Calculated properties

| formula | symmetry | method | mean atomic volume [Å³ per atom] |
|---|---|---|---|
| ReLa6O12 | R-3, No. 148 | r²SCAN | 16.0 |
| Gd2LiSiB3O10 | P-1, No. 2 | r²SCAN | 9.6 |
| Sc8BaAs4Se6 | Cmcm, No. 63 | r²SCAN | 22.4 |
| SnH6C2P2O6 | R-3, No. 148 | r²SCAN+rVV10 | 12.0 |
| CaSrKNF2 | P3m1, No. 156 | r²SCAN | 17.5 |
| TlHfO5As | P41, No. 76 | r²SCAN | 16.8 |
| W2MnRb6O12 | C2/m, No. 12 | r²SCAN+U | 19.9 |
| Al2BeMgBaN4 | P42/m, No. 84 | r²SCAN | 11.8 |